Simulation summary

Within ωB97M-V//ωB97X-D3(BJ), the gas-phase protolysis NbHCl4 + H2 → NbH2Cl3 + HCl (remark: this method missed its lab check on activation energies) is found to have an activation enthalpy at 298 K relative to the separated reactants on the singlet surface of 123.5 kJ/mol.

Within PBE0-D3(BJ)//ωB97X-D3(BJ), the gas-phase protolysis Cu(P(CH3)3)Cp + N2H4 → Cu(P(CH3)3)(NH2NH) + CpH (remark: the same calculation in ωB97M-V missed its lab check on activation energies; the saddle lies below the separated products) is found to have an activation enthalpy at 298 K relative to the separated reactants on the singlet surface of 80.2 kJ/mol.

the gas-phase abstraction SiCl(CH3)3 + Br → SiCl(CH2)(CH3)2 + HBr was studied in CCSD(T)//ωB97X-D3(BJ) (remark: the same calculation in ωB97M-V missed its lab check on activation energies; the saddle lies below the separated products; a lower saddle may exist; its basis overbinds saddles with such heavy atoms, so the barrier is probably too low), where its ΔH‡(298 K) relative to separated reactants on the doublet surface equals 51.4 kJ/mol.

Within ωB97M-V//ωB97X-D3(BJ), the gas-phase abstraction Ti(CH3)2Cp2 + Cl → Ti(CH2)(CH3)Cp2 + HCl (remark: this method missed its lab check on activation energies; the saddle lies below the separated products) is found to have a ΔH‡(298 K) relative to separated reactants on the doublet surface of -53.9 kJ/mol.

Within CCSD(T)//ωB97X-D3(BJ), the gas-phase oxidative addition Ru(CH3)Cp(CO) + H2O → RuH(CH3)Cp(OH)(CO) (remark: the same calculation in ωB97M-V missed its lab check on activation energies; its basis overbinds saddles with such heavy atoms, so the barrier is probably too low) is found to have an activation enthalpy at 298 K relative to the separated reactants on the singlet surface of 32.5 kJ/mol.

Within ωB97M-V//ωB97X-D3(BJ), the gas-phase addition W((CH3)3CN)2(N(CH3)2)2 + HCl → W((CH3)3CNH)((CH3)3CN)(N(CH3)2)2Cl (remark: not checked against measurements) is found to have an activation enthalpy at 298 K relative to the separated reactants on the singlet surface of -31.8 kJ/mol.

the gas-phase ligand exchange WH2Cp2 + AlI3 → WHCp2I + AlHI2 was studied in PBE0-D3(BJ)//ωB97X-D3(BJ) (remark: not checked against measurements; the saddle lies below the separated products), where its activation enthalpy at 298 K relative to the separated reactants on the singlet surface equals 22.2 kJ/mol.

the gas-phase protolysis Nb((CH3)3CN)(N(CH3)2)3 + (CH3)2NNH2 → Nb(CH3N(CH3)NH)((CH3)3CN)(N(CH3)2)2 + HN(CH3)2 was studied in PW6B95-D3(BJ)//ωB97X-D3(BJ) (remark: the same calculation in ωB97M-V missed its lab check on activation energies), where its activation enthalpy at 298 K relative to the separated reactants on the singlet surface equals 21.5 kJ/mol.